Q: What does PBEsol on HSE06 geometries give for the S-Ni pair (S_Si–Ni_i) in c-Si (charge +1, spin 1/2, about C1 symmetry, nucleus: Ni with 1 S at 2.22 Å and 5 Si at 2.28 to 2.57 Å, part of the defect and with the most spin) (remark: transition-metal guests' couplings missed their lab check; the orbital term is left out, and may be large)?
A: The axial ⁶¹Ni hyperfine coupling b (A∥ = a + 2b) is 9.33 MHz.

Q: What does r²SCAN on HSE06 geometries give for Ni on the Si site in sinoite (Si2N2O) (charge +1, spin 5/2, about C1 symmetry, nucleus: Ni with 1 O at 1.75 Å and 3 N at 1.85 to 1.89 Å, part of the defect and with the most spin) (remark: transition-metal guests' couplings missed their lab check; the orbital term is left out, and may be large)?
A: The axial ⁶¹Ni hyperfine coupling b (A∥ = a + 2b) is -3.79 MHz.